GGA-PBEsol gives the (1 0 0) rutile O2Ti surface (P4_2/mnm, tetragonal) (9.2 Å film) a surface formation energy of 0.80 J/m2. When O2Ti (rutile, P42/mnm) is measured, the mean surface energy is 2.2 J/m² (anhydrous surface).

GGA-PBEsol predicts that the (1 1 0) Al2CoNi surface (P4/mmm, tetragonal) (8.0 Å film) has a surface formation energy of 2.05 J/m2.

GGA-PBE gives the (100) surface of Pd4S (P-421c) (10.1 Å film) a surface formation energy of 1.37 J/m2.

DFT-LDA predicts that the (0 1 0) FeB-type SiTi surface (Pnma, orthorhombic) (7.3 Å film) (remark: doubtful: it includes the strain energy of another functional's geometry) has a surface formation energy of 2.34 J/m2.

MACE-MPA-0 (machine-learned potential) gives the (11-20) FeNi surface (P-6m2, hexagonal) (7.4 Å film) a surface formation energy of 2.56 J/m2.

GGA-PBEsol gives the (1 1 0) ordered Hf0.5Zr0.5N surface (P4/mmm, tetragonal) (9.1 Å film) (remark: doubtful: it includes the strain energy of another functional's geometry) a surface formation energy of 1.75 J/m2.

PET-OMAD-S (machine-learned potential) predicts that the (1 1 0) AgCl2Li surface (P4/mmm, tetragonal) (10.7 Å film) has a surface formation energy of 0.13 J/m2.

GGA-PBE predicts that the (11-20) BNbSi2 surface (R3m, rhombohedral) (7.8 Å film) (remark: doubtful: it includes the strain energy of another functional's geometry) has a surface formation energy of 1.52 J/m2.

r²SCAN predicts that the (010) surface of InGa4AlN6 (Cm) (9.8 Å film) has a surface formation energy of 1.84 J/m2.

r²SCAN predicts that the (010) surface of SnGeSb2Te5 (Cm) (6.2 Å film) (remark: doubtful: it includes the strain energy of another functional's geometry) has a surface formation energy of 0.11 J/m2.

GGA-PBE predicts that the (0 1 0) ordered HgS0.5Se0.5 surface (Cm, monoclinic) (6.4 Å film) (remark: doubtful: it includes the strain energy of another functional's geometry) has a surface formation energy of 0.18 J/m2.

GGA-PBEsol predicts that the (100) surface of Cu2MnSn (Ama2) (8.5 Å film) (remark: not the ground state) has a surface formation energy of 1.18 J/m2.